Calculated properties

PBEsol+DMFT gives hexagonal Ca1 P1 Rh1 (P63/mmc) (in the CaAuP lattice) a largest screened d-shell local moment in the paramagnetic phase of 0.105 μB, a highest instantaneous on-site magnetic moment of the d electrons of 1.152 μB and a quasiparticle mass enhancement of 1.119. PBEsol+DMFT gives MnIrCoSi (F-43m) (at 12 GPa) a largest screened d-shell local moment in the paramagnetic phase of 3.437 μB and a highest instantaneous on-site magnetic moment of the d electrons of 3.612 μB. PBEsol+DMFT predicts that NbRh4Al5 (P4/mmm) has a largest screened d-shell local moment in the paramagnetic phase of 0.076 μB, a highest instantaneous on-site magnetic moment of the d electrons of 1.709 μB and a quasiparticle mass enhancement of 1.082. PBEsol+DMFT predicts that HfMo2C3 (P-3m1) has a largest screened d-shell local moment in the paramagnetic phase of 0.109 μB, a highest instantaneous on-site magnetic moment of the d electrons of 1.740 μB and a quasiparticle mass enhancement of 1.105. PBEsol+DMFT gives BaCoSO (P21/m) a largest screened d-shell local moment in the paramagnetic phase of 2.812 μB and a highest instantaneous on-site magnetic moment of the d electrons of 2.850 μB. PBEsol+DMFT predicts that tetragonal Al1 Cu1 Ni2 (P4/mmm) has a largest screened d-shell local moment in the paramagnetic phase of 0.024 μB, a highest instantaneous on-site magnetic moment of the d electrons of 0.961 μB and a quasiparticle mass enhancement of 1.228. PBEsol+DMFT predicts that Ba2VO4 (I4/mmm) has a largest screened d-shell local moment in the paramagnetic phase of 0.960 μB and a highest instantaneous on-site magnetic moment of the d electrons of 1.558 μB. PBEsol+DMFT predicts that orthorhombic Ag1 Co1 Ir1 Ni1 (Pmm2) (+1% uniaxial deformation along [010]) has a largest screened d-shell local moment in the paramagnetic phase of 1.249 μB, a highest instantaneous on-site magnetic moment of the d electrons of 1.784 μB and a quasiparticle mass enhancement of 2.705. PBEsol+DMFT predicts that orthorhombic C3 Hf2 N1 V2 (Pmmm) has a largest screened d-shell local moment in the paramagnetic phase of 0.199 μB, a highest instantaneous on-site magnetic moment of the d electrons of 1.777 μB and a quasiparticle mass enhancement of 1.247. PBEsol+DMFT predicts that body-centered cubic V (relaxed from bcc) has a largest screened d-shell local moment in the paramagnetic phase of 0.339 μB, a highest instantaneous on-site magnetic moment of the d electrons of 1.934 μB and a quasiparticle mass enhancement of 1.359. PBEsol+DMFT predicts that trigonal Al2 Fe7 (P-3m1) has a largest screened d-shell local moment in the paramagnetic phase of 2.300 μB and a highest instantaneous on-site magnetic moment of the d electrons of 2.599 μB. PBEsol+DMFT gives tetragonal La1 N1 Ni1 Si1 (P4/nmm) a largest screened d-shell local moment in the paramagnetic phase of 0.062 μB, a highest instantaneous on-site magnetic moment of the d electrons of 0.985 μB and a quasiparticle mass enhancement of 1.142. PBEsol+DMFT gives hexagonal Ni3 Sb1 Sn2 (P6/mmm) a largest screened d-shell local moment in the paramagnetic phase of 0.054 μB, a highest instantaneous on-site magnetic moment of the d electrons of 0.953 μB and a quasiparticle mass enhancement of 1.219. PBEsol+DMFT gives monoclinic Fe1 Ni2 Te4 (C2/m) ((001) in-plane biaxial strain of +3%, no out-of-plane cell relaxation) a largest screened d-shell local moment in the paramagnetic phase of 1.732 μB, a highest instantaneous on-site magnetic moment of the d electrons of 2.283 μB and a quasiparticle mass enhancement of 2.442. PBEsol+DMFT predicts that rhombohedral B6 Mo2 W1 (R-3m) has a largest screened d-shell local moment in the paramagnetic phase of 0.107 μB, a highest instantaneous on-site magnetic moment of the d electrons of 1.738 μB and a quasiparticle mass enhancement of 1.074. PBEsol+DMFT gives La3CoAl3Si2 (P-62m) a largest screened d-shell local moment in the paramagnetic phase of 0.194 μB, a highest instantaneous on-site magnetic moment of the d electrons of 1.468 μB and a quasiparticle mass enhancement of 1.146. PBEsol+DMFT gives tetragonal Ru3 Zn1 (P4/mmm) a largest screened d-shell local moment in the paramagnetic phase of 0.212 μB, a highest instantaneous on-site magnetic moment of the d electrons of 1.597 μB and a quasiparticle mass enhancement of 1.263. PBEsol+DMFT gives orthorhombic Ni1 Sb1 Sc2 (Amm2) a largest screened d-shell local moment in the paramagnetic phase of 0.052 μB, a highest instantaneous on-site magnetic moment of the d electrons of 1.010 μB and a quasiparticle mass enhancement of 1.079. PBEsol+DMFT gives tetragonal Au1 Hf1 Ti2 (P4/mmm) a largest screened d-shell local moment in the paramagnetic phase of 0.222 μB, a highest instantaneous on-site magnetic moment of the d electrons of 1.661 μB and a quasiparticle mass enhancement of 1.198. PBEsol+DMFT gives 3R-NbS2 (R3m) a largest screened d-shell local moment in the paramagnetic phase of 0.262 μB, a highest instantaneous on-site magnetic moment of the d electrons of 1.690 μB and a quasiparticle mass enhancement of 1.183. PBEsol+DMFT predicts that NaLi3TiS4 (P-43m) has a largest screened d-shell local moment in the paramagnetic phase of 0.000 μB and a highest instantaneous on-site magnetic moment of the d electrons of 1.500 μB. PBEsol+DMFT gives AlB2-type NbB2 (P6/mmm) a largest screened d-shell local moment in the paramagnetic phase of 0.029 μB, a highest instantaneous on-site magnetic moment of the d electrons of 1.678 μB and a quasiparticle mass enhancement of 1.063. PBEsol+DMFT predicts that ZrMoS4 (Pmmn) (+1.2% uniaxial strain along [100]) has a largest screened d-shell local moment in the paramagnetic phase of 0.363 μB, a highest instantaneous on-site magnetic moment of the d electrons of 1.781 μB and a quasiparticle mass enhancement of 1.162. PBEsol+DMFT gives cubic Pt1 Ru3 (Pm-3m) (in the PtCu3 lattice) a largest screened d-shell local moment in the paramagnetic phase of 0.098 μB, a highest instantaneous on-site magnetic moment of the d electrons of 1.552 μB and a quasiparticle mass enhancement of 1.173.